compound; symmetry; functional; result
triclinic NaInSn2Br6; P1, no. 1; r²SCAN+rVV10; "magnitude of e²qQ/h at the In site 41.8 MHz; highest nuclear quadrupole resonance frequency of indium 6.71 MHz"
orthorhombic LaMnFeO5; Pbam, no. 55; r²SCAN+U; "magnitude of e²qQ/h at the Mn site 25.6 MHz; highest nuclear quadrupole resonance frequency of manganese 7.05 MHz; EFG V_zz (Fe) 5.92 ×10²¹ V/m²; Fe-site field-gradient asymmetry parameter 0.43"
hexagonal ordered Sr0.5Ca0.5P; P-62m, no. 189; r²SCAN+rVV10; "magnitude of e²qQ/h at the Ca site 1.19 MHz; highest nuclear quadrupole resonance frequency of calcium 0.255 MHz"
monoclinic Na4CuAuP2; C2/m, no. 12; DFT-r2SCAN; "magnitude of e²qQ/h at the Cu site 47.1 MHz; highest nuclear quadrupole resonance frequency of copper 24.2 MHz; EFG V_zz (P) 3.15 ×10²¹ V/m²; P-site field-gradient asymmetry parameter 0.13"
BiCr(PO4)2; P-3m1; r²SCAN+U; "magnitude of e²qQ/h at the Cr site 3.17 MHz; highest nuclear quadrupole resonance frequency of chromium 1.59 MHz; EFG V_zz (P) -2.32 ×10²¹ V/m²; P-site field-gradient asymmetry parameter 0.00"
orthorhombic Sr2Ir5Ge4; Fmmm, no. 69; DFT-r2SCAN; "magnitude of e²qQ/h at the Ge site 45.0 MHz; highest nuclear quadrupole resonance frequency of germanium 6.98 MHz"
NiRuRh6; P4/mmm; DFT-r2SCAN; "magnitude of e²qQ/h at the Ru site 6.33 MHz; highest nuclear quadrupole resonance frequency of ruthenium 1.81 MHz"
monoclinic Hf4TiIn; C2/m, no. 12; DFT-r2SCAN; "magnitude of e²qQ/h at the In site 53.7 MHz; highest nuclear quadrupole resonance frequency of indium 8.41 MHz"
tetragonal ZnCoGeO4; P4_122, no. 91; r²SCAN+U; "magnitude of e²qQ/h at the Co site 20.3 MHz; highest nuclear quadrupole resonance frequency of cobalt 4.08 MHz; EFG V_zz (Ge) 1.31 ×10²¹ V/m²; Ge-site field-gradient asymmetry parameter 0.62; magnitude of e²qQ/h at the Ge site 6.19 MHz; highest nuclear quadrupole resonance frequency of germanium 1.00 MHz"
NaSrFeH6; F-43m; DFT-r2SCAN; "magnitude of e²qQ/h at the H site 0.060 MHz; highest nuclear quadrupole resonance frequency of hydrogen 0.049 MHz"
tetragonal Ba2PdAu3In4; P-4m2, no. 115; DFT-r2SCAN; "magnitude of e²qQ/h at the Pd site 111 MHz; highest nuclear quadrupole resonance frequency of palladium 33.2 MHz"
tetragonal Sr2Pt4InAs3; P-4m2, no. 115; DFT-r2SCAN; "magnitude of e²qQ/h at the In site 181 MHz; highest nuclear quadrupole resonance frequency of indium 30.1 MHz"